First-principles data

[HSE06 on r2SCAN+rVV10 geometries] wz-GaN:Zn,Ti with 16.7% Zn and 16.7% Ti as percentages of all cation sites, stress-free, Ga₃₂Zn₈Ti₈N₄₈ SQS supercell, one configuration (remark: this method missed its lab check): calculated E_gap (counting any defect levels) = 2.5 eV
[r2SCAN+rVV10] freestanding (111)-oriented monoclinic Hf₀.₅Zr₀.₅O₂ (P21/c) thin film with a thickness of 5 cation layers, interleaved Hf and Zr planes, each face modified by 1 replacement(s) of one O with 2 Cl per 49 Å² cell (remark: the same calculation in HSE06 missed its lab check; the k-mesh can miss a band edge): IE from the bulk valence band edge (two-face mean) = 8.32 eV
[ωB97M-V/SMD//B3LYP-D4] TS3 of the aqueous Si(NH₂)₃-N(SiH₃)₂ + H2O reaction assisted by NH₃ (Si–N cleavage, cluster model of SiN_x), 3 further explicit waters, etchant at 1 mol/L, associative path; at this point: 2 H transfers: Wiberg index of the scissile Si–N bond to the leaving group = 0.56, IAO charge on the central Si atom = 1.69 e, IAO partial charge of the leaving nitrogen atom = -1.32 e
[PBEsol on HSE06 geometries] SiO₂ on the Si₃N₄ substrate, N vacancy (charge -1; 5.8 Å into the amorphous Si3N4 from the interface; nearest its centre are Si at 1.1 Å, Si at 1.7 Å and Si at 1.8 Å) in a stack (remark: atoms' shifts narrowly missed their lab check; one small model of the interface): initial-state Si 2p BE with the defect minus that without it, for one atom 1.1 Å from the defect center = -0.58 eV, initial-state Si 2p BE with the defect minus that without it, for one atom 1.7 Å from the defect center = -0.58 eV, initial-state Si 2p BE with the defect minus that without it, for one atom 1.8 Å from the defect center = -1.00 eV, initial-state N 1s BE with the defect minus that without it, for one atom 2.5 Å from the defect center = -0.28 eV, initial-state N 1s BE with the defect minus that without it, for one atom 2.6 Å from the defect center = -0.29 eV, defect-induced initial-state N 1s binding-energy shift for one atom 2.7 Å from the defect center (3rd highest value among 3 site types at that distance) = -0.53 eV
[r2SCAN+rVV10] otherwise H-passivated Si(001)-2×1 surface with rebonded SB steps, reaction AsH2C(CH3)3(g) → AsHC(CH3)3* + H* (dissociative adsorption) at the two atoms of the upper terrace's last dimer (bare Si and bare Si), lateral cell area of 4.73 nm²: bond distance of the new As-Si bond in the product state = 2.38 Å, bond distance of the new H-Si bond in the product state = 1.49 Å
[ωB97M-V/SMD//B3LYP-D4] aqueous Si–N cleavage of the Si(NH₂)₃-NHSiH₃ cluster model of SiN_x with water as the reactant and H₃PO₄ as the promoter, etchant conc. 1 M, 3 added explicit waters, 2nd alternate to the lowest path located, associative type (remark: this method missed its lab check; ωB97M-V's Si-N barriers are far below those from measured etch rates): Gibbs energy of activation at 25 °C taken as the largest increase from the reactants or any preceding minimum = 82.5 kJ mol⁻¹
[HISS] monoclinic hafnium dioxide, C(O) center, O site, CN = 3 (Hf), d_avg = 2.08 Å, M = 1 μB (q = +3), 0 μB (q = +2) (remark: it has rearranged away from the named sites; one charge is never the lowest (negative U); the spin is unsure; such barriers missed their lab check, and real ones can be far lower): classical electron-capture energy barrier from the crossing of the configuration-coordinate curves, initial charge +3 = 0.85 eV, nonradiative electron capture barrier in the Marcus approximation, charge state +3 before capture = 0.61 eV
[RPBE//rev-vdW-DF2] reaction cyclo[C(CH3)CH2CH2CHCH]* → MeCpH* + H* on Ir(211), MeCpH: 1-methylcyclopentadiene: energy barrier for the surface reaction from the adsorbed initial state = 0.33 eV
[r2SCAN + Boltzmann transport with a constant mean free path] Sr3Rh8B6 [Fmmm], r2SCAN structure, axes a < b < c (remark: not checked against measurements): [ρ(B) − ρ(0)]/ρ(0) (orbital, B ⊥ J, mean of three axes, Bλ = 100 T nm) = 2.1 %, [ρ(B) − ρ(0)]/ρ(0) (orbital, B ⊥ J, mean of three axes, Bλ = 1000 T nm) = 61 %, ordinary (orbital) longitudinal magnetoresistance averaged over three axes at a field–mean-free-path product of 100 T nm = 0.63 %, ordinary (orbital) longitudinal magnetoresistance averaged over three axes at a field–mean-free-path product of 1000 T nm = 11 %
[r2SCAN+rVV10] tetragonal (P42/nmc) Hf0.75Zr0.25O2 with Sc on 6.25% of the cation sites and compensating vacancies on 1.56% of the O sites, stress-free, one quasi-random Hf23Zr7Sc2O63 cell: mass density ρ = 9.208 g/cc, effective polar optical phonon frequency = 172 cm^-1
[RPBE] diffusion of the Ir self-interstitial along the Σ3 (112)[1-10] symmetric tilt grain boundary in CsCl-type IrAl (remark: not checked against measurements): segregation energy relative to the same defect in bulk IrAl (negative = favourable) = -2.56 eV
[B2GP-PLYP-D3(BJ)//ωB97X-D3(BJ)] gaseous HfHF3, name: trifluorohydridohafnium (remark: not checked against measurements): IE_v = 11.92 eV, adiabatic IP = 11.00 eV, adiabatic electron affinity EA_ad = 0.21 eV, E(neutral) − E(anion) at the anion's equilibrium geometry = 1.59 eV
[rev-vdW-DF2//r2SCAN+rVV10] pristine Ru(0001), reaction Ti(NMe2)4 → C8H23N4Ti* + H* (by C-H scission; Ti(NMe2)4 = tetrakis(dimethylamido)titanium) at a full inhibitor layer of acetic acid (bound by AcOH → C2H3O2* + ½ H2; 7.6 per nm²), less one molecule per cell,, slab cell with a surface area of 1.57 nm² (remark: not checked against measurements; a product has no bond to the surface, and might desorb): reaction energy from the separated reactants to the adsorbed products = 0.38 eV
[LAK ΔSCF on r2SCAN geometries] amorphous 2:1:3 indium-gallium-zinc oxide, In atom (with a share of the trapped electrons; neighbours O at 2.02, 2.23, 2.50 and 2.57 Å; H at 2.39 Å; nearest metal Zn at 2.46 Å; 1.86 Å from the defect) at an O vacancy holding one H (charge -1; as H on metal; the missing O was bonded to 1 In, 1 Ga and 2 Zn; nearest metals In at 1.9 Å, Ga at 1.9 Å, Zn at 2.4 Å, Zn at 2.4 Å and Zn at 3.4 Å) (remark: not checked against measurements; a learned potential made the glass; it may ionize in a larger cell; metals trap two of the electrons, and in HSE06 such forms are almost never as stable as charge +1; without the cell's charged background, about 0.2 eV higher per unit of positive charge): In 3d core-level shift (CLS) from the mean In binding energy in the pristine film = -0.11 eV
[r2SCAN+rVV10] wz-Al₀.₇₅Sc₀.₂₅N:Mg,Si with 4.17% Mg and 4.17% Si as percentages of all cation sites, stress-free, Al₃₂Sc₁₂Si₂Mg₂N₄₈ SQS supercell, one configuration: ε⊥(0) relative to c at fixed strain = 9.12, ε33^S (static) = 12.17
[PBEsol] perovskite modification of CaTiO₃, (001) layer strained to match the SrVO₃ lattice in plane, P21/m symmetry, referred to pseudocubic axes a ≤ b (remark: not checked against measurements; its symmetry isn't settled): a-axis length = 3.811 Å, cell parameter along the b axis = 3.811 Å, unit-cell edge length c = 3.803 Å, cell volume divided by the number of formula units = 55.20 Å³, average bond angle at the anions bridging octahedra = 153.9 °, max(abs(α − 90°), abs(β − 90°), abs(γ − 90°)) = 1.1 °
[r2SCAN on r2SCAN+rVV10 geometries] pristine RuAl(110), Si atom (in C2H6Si; bonded to 2 C, and to 2 Ru of the surface) of reacted SiHMe3 (split into C2H6Si (on Ru), H (on Ru) and CH3 (on Ru)), coverage = 1.00/nm2 (remark: other products may be lower): Si Bader charge (ground state) = 1.90 e, final-state partial charge on Si from Bader analysis, including the charge of the core hole = 0.82 e, adsorbate Bader electron gain in the core-hole state (overstates charge transfer) = 1.40
[ωB97M-V//ωB97X-D3(BJ)] breakup of the free negative ion PH(NH₂)⁻ into P(NH₂) and H⁻ fragments (remark: not checked against measurements; a ground state's spin is unsure): 0 K dissociation energy = 3.06 eV
[r2SCAN+rVV10 with HSE06 band edges] 2H-MoS2 [P63/mmc], Sb on Mo's site (remark: this method missed its lab check): upper limit of the stable charge-state range = 0.00 e, minimum stable charge state = -1 e
[RPBE//r2SCAN+rVV10] Pt(111) with 0.9 Cl/nm² on the terrace, etch step *PtCl + *Cl → PtCl2(g) (the Pt is an adatom, and takes Cl from the terrace), A = 1.07 nm² per surface cell (remark: not checked against measurements; its electronic state is in doubt; the saddle may be that of another motion): activation barrier = 0.05 eV, reverse activation barrier relative to the adsorbed products = 0.05 eV
[rev-vdW-DF2] single F-for-Si substitution 3.8 Å under the mixed Co–Si termination of CoSi₂(110): z(F) − z(top atoms of clean surface) = -3.81 Å, F displacement from the ideal lattice site = 0.10 Å, shortest d(F–Co) = 2.19 Å, partial charge on F from Bader analysis = -0.71 e, maximum host-atom displacement = 0.10 Å
[rev-vdW-DF2] loss of one Cl atom from adsorbed MoCl₂ to the Mo(110) surface, leaving MoCl* and Cl*, at an iodine precoverage of 6.2 atoms per nm², lateral cell area: 1.12 nm²: Mo-Cl bond length in the transition state (breaking bond) = 3.02 Å, magnitude of the imaginary vibrational wavenumber at the saddle point, slab kept rigid = 36 cm^-1, q_ads(TS), net Bader charge = -0.47 e, ΔE_ZPE‡ for the forward reaction = -0.01 eV
[LAK + Landauer transport] the (11-27)[1-100] symmetric tilt grain boundary in hcp Zr (remark: the same calculation in r2SCAN missed its lab check; may depend on the cell's size): specific resistance = 3.42 fΩ m², mean probability of electron backscattering at the interface = 65.3 %, G/A (Landauer) = 0.1909 ×10¹⁵ S/m²
[r²SCAN] amorphous In-Ga-Zn oxide (In:Ga:Zn = 5:1:6), Zn atom (neighbours O at 1.97, 1.98 and 1.98 Å; H at 1.59 Å; nearest metal Zn at 2.84 Å; 1.59 Å from the defect) at an O vacancy holding one H (charge -1; as H on metal; the missing O was bonded to 2 In and 2 Zn; nearest metals In at 1.6 Å, In at 1.9 Å, In at 2.5 Å, Zn at 2.5 Å and Zn at 2.8 Å) (remark: such values missed their lab check; a learned potential made the glass; it may ionize in a larger cell; metals trap two of the electrons, and in HSE06 such forms are almost never as stable as charge +1; includes a lasting rearrangement of the glass): C_Q(⁶⁷Zn) = 12.0 MHz, ηQ = 0.09